4H-SiC in P63mc, Al on Si's site next to vanadium (V, which isn't a vacancy) on Si's site, 4H polytype, charge 0, on the Si site with 4 C at 1.89 to 1.90 Å and the Si site with 4 C at 1.88 to 1.89 Å
functional: r2SCAN
remark: such values missed their lab check
initial-state C 1s BE shift vs. pristine bulk (one atom, 1.2 Å from defect center): -0.02 eV
average initial-state C 1s core-level shift (CLS, binding-energy scale) from pristine bulk for 2 atoms in the shell 2.5 Å from the defect center, lower in value of the shell's 2 environments: -0.69 eV
initial-state C 1s core-level binding energy shift relative to the pristine crystal, averaged over 2 atoms at 2.5 Å from the defect center (higher value of 2 inequivalent site types at that distance): 0.27 eV
initial-state Si 2p core-level shift (CLS) in binding energy vs. pristine bulk, mean over 2 atoms 2.7 Å from the defect centre: 0.00 eV
initial-state C 1s BE shift vs. pristine bulk (one atom, 3.3 Å from defect center): 0.29 eV
initial-state C 1s BE shift vs. pristine bulk (one atom, 3.4 Å from defect center): -0.63 eV